Calculated properties

HSE06 gives H interstitial near the amorphous La2O3/amorphous SiO2 interface (at a depth of 1.6 Å in amorphous La2O3 from interface 2, bonded to 1 La + 1 O for q = +1 and to 4 La for q = -1) (remark: one site in one model; includes a wider rearrangement of the stack; not converged with the cell's size; its depth differs with its charge; this method missed its lab check) a +1/-1 trap level above the valence band edge of amorphous La2O3 of 3.21 eV, an E_c − E(+1/-1), amorphous La2O3 of 1.52 eV, a +1/-1 trap level above the valence band edge of amorphous SiO2 of 5.35 eV and an E_c − E(+1/-1), amorphous SiO2 of 2.13 eV.